formula  functional  remark  static k value
amorphous SiBCH (atomic ratio Si:B:C:H = 16:48:18:18, 1.914 g/cm3)  r2SCAN  a learned potential made the glass  10.913